Calculated properties

PBEsol at r2SCAN's lattice gives N on O's site next to a vacancy of Al in theta-Al2O3 (space group C2/m) (charge +4, at a 3-fold site of O, Cs symmetry) (remark: the structure may be metastable in r2SCAN) a N–O separation averaged over 3 neighbours of the defect's nitrogen atom (100-site supercell, single-k-point sampling) of 1.257 Å.